First-principles data

Within DFT (PBEsol), rutile TiO2 with 1 Sc for Ti and 1 V for Ti in 16 formula units (lowest arrangement found, stress-free, space group Cm) (remark: not checked against measurements) is found to have a lowest zone-center optical phonon (48-atom cell, no LO-TO splitting) of 53 cm-1 and a highest zone-center optical phonon (48-atom cell, no LO-TO splitting) of 817 cm-1.
Within DFT (r2SCAN), a fluorine–oxygen defect pair (FS–OS) in 2H-MoS2 (2H polytype, at the measured lattice, charge 0, Cs symmetry, local vibrational mode: the 4th highest of 4, in a phonon gap) is found to have a share of the mode's kinetic energy (on the defect's F) of 0.31, a share of the mode's kinetic energy (on a Mo 2.04 Å from the defect's O) of 0.17, a share of the mode's kinetic energy (on a Mo 2.05 Å from the defect's O) of 0.16, a share of the mode's kinetic energy (on a Mo 2.02 Å from the defect's O) of 0.08 and an angle of the motion from the c axis (for the defect's F) of 66 degrees.
a vacuum-separated Hf0.5Zr0.5O2 (001) slab containing 6 cation planes and constructed from the non-centrosymmetric orthorhombic structure (space group Pca2_1) (polar along c, alternating Hf/Zr cation planes, 26 Å² surface cell with 2 NH3 added per face, faces named after the polarization direction as cut) was studied in one-shot HSE06 on r2SCAN+rVV10 orbitals and geometries (remark: not checked against measurements; the film left that phase as it relaxed, and what it became depends on the search), where its excess energy per surface area (mean of both faces, relative to the crystal and free NH3 at 0 K) equals 0.550 J/m² and its energy relative to the bulk monoclinic (P21/c) phase and free NH3 at 0 K equals 217.9 meV per cation.
surface Al(CH3)2Cl splitting into Al(CH3)Cl and CH3, all adsorbed, on Al/Rh-terminated RhAl(110) precovered with 11.9 F per nm² (1.01 nm² of surface per periodic cell) was studied in harmonic transition-state theory on rev-vdW-DF2 (remark: this method missed its lab check on clean surfaces' barriers; the layer has a lower arrangement that the search missed; the saddle has no imaginary mode on a rigid slab; the surface itself rearranges; the layer rearranges into a higher form than its reference, and a lower one may exist; may include a further rebuilding of the surface; any barrier to entering the layer is left out; may be too fast, as any rise to the separated fragments isn't counted), where its log10 of the reaction probability per collision from the gas (300 °C, if the layer doesn't block it) equals 0.0.